Computed values

| crystal | symmetry | functional | remark | heat of formation [eV atom⁻¹] |
|---|---|---|---|---|
| tetragonal CuScO2 (copper scandium oxide) | No. 123 | rSCAN | doubtful: it includes the strain energy of another functional's geometry | -2.06 |
| CsLiTaNbO6 | R3m | LDA | - | -2.75 |